Formula, Space group, Functional, Result
CuLaZn₄, P6̄m2, r2SCAN meta-GGA, unscreened Drude plasma frequency ħω_p 4.76 eV; lowest bare plasma energy over all polarisations 4.49 eV; position of the lowest plasmon resonance 12.14 eV; plasmonic FOM (−Re ε/Im ε) at 633 nm 0.07; fraction of incident sunlight absorbed by an opaque specimen 37 %; daylight transmittance of a 10 nm film 18 %
CdGe₂Ho₂, P4/mbm, r2SCAN meta-GGA, mean imaginary part of the interband dielectric function from 800 to 2500 nm 20
BiFS, P6₃/mmc, HSE06 hybrid DFT, calculated bandgap 1.92 eV
Cl₅O₄Re₂, P1, r²SCAN+rVV10, convex hull distance ΔE_hull 6 meV/atom; E_coh 4.34 eV atom⁻¹; mass density 4.28 g/cm³; ΔEf with SOC -1.238 eV atom⁻¹